Computed values

| compound | space group | method | result |
|---|---|---|---|
| cubic TiV3 intermetallic | Fm-3m | r2SCAN + SOC | spin magnetisation 0.17 T |
| monoclinic ZnSiP | Cm | r2SCAN+rVV10 | resistivity times mean free path along worst axis 674 ×10⁻¹⁶ Ω m² |
| Cs2ThBr6 | P-3m1 | r2SCAN+rVV10 | band centre from the valence band top (filled shells, Br 4p) -1.10 eV |
| monoclinic platinum indium bismuth selenide (PtIn2Bi2Se2) | C2/m | r2SCAN+rVV10 | states at the Fermi level per eV per atom of its element (Pt 5d) 0.17; states at the Fermi level per eV per atom of its element (In 5s) 0.067; states at the Fermi level per eV per atom of its element (In 5p) 0.11; states at the Fermi level per eV per atom of its element (Bi 6s) 0.032; states at the Fermi level per eV per atom of its element (Bi 6p) 0.70; states at the Fermi level per eV per atom of its element (Se 4p) 0.13 |
| hexagonal Nb4CP2 | P-62m | DFT (r2SCAN) | resistivity times mean free path along worst axis 24.9 ×10⁻¹⁶ Ω m² |
| monoclinic C8H15F3N4O4 | P2_1 | r2SCAN+rVV10 | electron density of states mass 24 m_e; effective density of conduction states at 300 K 3e+21 per cm³; distance to the next conduction band 0.00 eV; hole mass 13 m_e; hole density of states mass 13 m_e; effective density of valence states at 300 K 1.1e+21 per cm³ |
| orthorhombic Rb3SBr | Pnma | r2SCAN + SOC | r2SCAN gap with the coupling 2.20 eV |
| tetragonal BiAlSCl4 | I-4 | hybrid DFT (HSE06) | theoretical least direct gap 3.78 eV; theoretical band gap with spin-orbit coupling 2.62 eV; theoretical least direct gap with spin-orbit coupling 2.66 eV |
| orthorhombic Rh8GeSb2 | Immm | DFT (r2SCAN) | theoretical band gap with spin-orbit coupling 0.00 eV |
| Rb2LiSrCl5 | Cmc21 | r2SCAN+rVV10 | field gradient Vzz (Li) 0.123 ×10²¹ V/m²; field gradient's asymmetry (Li) 0.33; quadrupole coupling size (Li) 0.119 MHz; highest NQR line (Li) 0.061 MHz; field gradient Vzz (Sr) 3.75 ×10²¹ V/m²; field gradient's asymmetry (Sr) 0.68 |
| rhombohedral rubidium cerium titanium sulfide (Rb3Ce3TiS8) | R-3m | r2SCAN+rVV10 | theoretical whole band gap of the insulating spin 2.10 eV |
| tetragonal Zr3Fe2Co intermetallic | P4/mmm | DFT (r2SCAN) | states at the Fermi level per eV per atom of its element (Zr 4d) 0.43; states at the Fermi level per eV per atom of its element (Fe 3d) 1.07; states at the Fermi level per eV per atom of its element (Co 3d) 0.30 |